Simulation summary

Within r²SCAN, SrP2Se6 [No. 1] is found to have an average volume per atom of 30.6 Å³ per atom.

Within r2SCAN+rVV10, Y2Sc2ZrP3 [No. 11] is found to have an average volume per atom of 20.9 Å³ per atom.

Al5C3 [No. 157] (treated as non-magnetic) was studied in r2SCAN+rVV10, where its average volume per atom equals 12.8 Å³ per atom.

Within r2SCAN+rVV10, InTaS4 [No. 14] is found to have an average volume per atom of 21.5 Å³ per atom.

Within r2SCAN+rVV10, Sc3Se4 [No. 65] (treated as non-magnetic) is found to have an average volume per atom of 22.4 Å³ per atom.

Within r2SCAN+rVV10, Rh2SbTe6 [No. 162] is found to have an average volume per atom of 26.3 Å³ per atom.

In3AsS6 [No. 15] was studied in r2SCAN+rVV10, where its average volume per atom equals 23.7 Å³ per atom.

Within r²SCAN, Ti8N [No. 225] is found to have an average volume per atom of 15.7 Å³ per atom.

In3AsS4 [No. 11] (treated as non-magnetic) was studied in r2SCAN+rVV10, where its average volume per atom equals 24.9 Å³ per atom.

CaMg2Te3 [No. 44] (treated as non-magnetic) was studied in r²SCAN, where its average volume per atom equals 34.3 Å³ per atom.

SrMg4O5 [No. 59] was studied in r²SCAN, where its average volume per atom equals 10.8 Å³ per atom.

LaAl2 [No. 131] was studied in r²SCAN, where its average volume per atom equals 25.7 Å³ per atom.